Computed values

PBEsol ΔSCF on r2SCAN+rVV10 geometries run on F-terminated amorphous SiO2 (4.1 F nm⁻²), C atom (in C4H8O; bonded to 3 H and C) of reacted butanal (inserted into a surface Si-O bond), coverage 0.69 × 10¹⁴ cm⁻² (remark: its lab check passed, but had no case like this; one small patch, and a learned potential made the glass; the surface is metastable, as it has a lower form; other products may be lower) finished: C 1s binding energy (referenced to the vacuum level of the adsorbate-free surface, calibrated to one measured line) = 290.51 eV
r2SCAN ΔSCF on r2SCAN+rVV10 geometries run on hydroxylated monoclinic HfO2(-111), with 2.3 terminal OH and 2.3 bridging OH per nm², C atom (in C10H10ClHf; bonded to H, 2 C and Hf; one of 10 alike) of the adsorbed product of the step O-H* + HfCp2Cl2 → O-Hf(C5H5)2Cl* + HCl, coverage 0.76 per nm² (remark: its lab check passed, but had no case like this; the product may have lower forms) finished: C 1s binding energy (referenced to the vacuum level of the adsorbate-free surface, calibrated to one measured line) = 289.94 eV